Computed values

## Ca5In (P4/mmm), magnesium dopant on an indium site (Mg_In), 1 in 4
HSE results
substitution energy: 0.8 eV

## Cd4Hg3S5Se2 (Cm), Sb substituting for Se (next to 3 Cd and 1 Hg), 1 in 6
PET-MAD-S 1.6 (machine-learned potential) results
substitution energy: 2.1 eV

## ZrTaIr2 (P4/mmm), gold dopant on an iridium site (Au_Ir), 1 in 16
r2SCAN+rVV10 results
substitution energy: 1.2 eV

## Tl2Cr2PbO8 (R-3m), tin dopant on a chromium site (Sn_Cr), 1 in 4
r2SCAN+rVV10 results
substitution energy: 5.3 eV

## HfTa4VC4 (P2/m), boron dopant on a carbon site (B_C) (next to 2 Hf, 3 Ta and 1 V), 1 in 16
GGA-PBEsol results
substitution energy: 0.6 eV

## MgYCu (Pbcm), aluminum dopant on a magnesium site (Al_Mg), 1 in 8
AM05 results
remark: doubtful: it includes the strain energy of another functional's geometry
substitution energy: -0.7 eV

## Sr4SbTe3 (Pm-3m), Sn substituting for Sb, 1 in 4
GGA-PBEsol results
substitution energy: 1.0 eV

## Y2Ir4RhB4 (Fmmm), palladium dopant on an iridium site (Pd_Ir) (site 1 of 2), 1 in 12
SevenNet-0 (machine-learned potential) results
substitution energy: 0.1 eV

## Rb2Sb2SSe3 (P1), chlorine dopant on a selenium site (Cl_Se) (site 2 of 3), 1 in 12
DFT-LDA results
remark: doubtful: it includes the strain energy of another functional's geometry
substitution energy: -0.9 eV

## modified-fluorite RuO2, gold dopant on a ruthenium site (Au_Ru), 1 in 16
AM05 results
remark: doubtful: it includes the strain energy of another functional's geometry
substitution energy: 3.3 eV

## Hf4SbAs2P (P-6m2), indium dopant on an antimony site (In_Sb), 1 in 4
r2SCAN+SOC results
remark: doubtful: it includes the strain energy of another functional's geometry
substitution energy: 1.5 eV

## ZrRhAl2 (P4/mmm), tin dopant on an aluminum site (Sn_Al), 1 in 16
PET-OMAD-S (machine-learned potential) results
substitution energy: 0.7 eV

## Cu2HgSnSeTe3 (Cm), arsenic dopant on a selenium site (As_Se), 1 in 4
PET-MAD-S 1.6 (machine-learned potential) results
substitution energy: 0.8 eV

## CdHg4Te5 (Cm), aluminum dopant on a mercury site (Al_Hg) (site 2 of 2), 1 in 12
r²SCAN results
remark: doubtful
substitution energy: -0.2 eV

## SnGe2Si5 (Pmm2), gallium dopant on a germanium site (Ga_Ge) (site 2 of 2), 1 in 8
r²SCAN results
substitution energy: 0.4 eV

## 4H-ZnS (P63mc), scandium dopant on a zinc site (Sc_Zn) (site 2 of 2), 1 in 16
AM05 results
remark: doubtful: it includes the strain energy of another functional's geometry
substitution energy: -0.4 eV

## Ga8PAs7 (R3), aluminum dopant on a gallium site (Al_Ga) (site 2 of 4), 1 in 16
DFT-LDA results
substitution energy: -0.3 eV

## fergusonite YNbO4 (C2/c), K substituting for Y, 1 in 4
HSE results
remark: doubtful: it includes the strain energy of another functional's geometry
substitution energy: 11.2 eV

## FeAl6Ge2 (P31m), silicon dopant on a germanium site (Si_Ge), 1 in 12
GGA-PBEsol results
substitution energy: 0.0 eV

## InSb (P3m1), selenium dopant on an indium site (Se_In), 1 in 18
GGA-PBEsol results
remark: doubtful
substitution energy: 1.6 eV

## AuSnBi (P3m1), Li substituting for Sn, 1 in 9
HSE results
remark: doubtful: it includes the strain energy of another functional's geometry
substitution energy: -0.3 eV

## BaZrO3 (I4/mcm), yttrium dopant on a zirconium site (Y_Zr), 1 in 8
HSE results
remark: doubtful: it includes the strain energy of another functional's geometry
substitution energy: 3.9 eV

## Ti3Ta4VC4 (P3m1), niobium dopant on a titanium site (Nb_Ti) (site 1 of 3), 1 in 12
GGA-PBEsol results
substitution energy: 0.0 eV

## KLi2SbSe4 (I-42m), bismuth dopant on a selenium site (Bi_Se), 1 in 16
r²SCAN results
substitution energy: 1.9 eV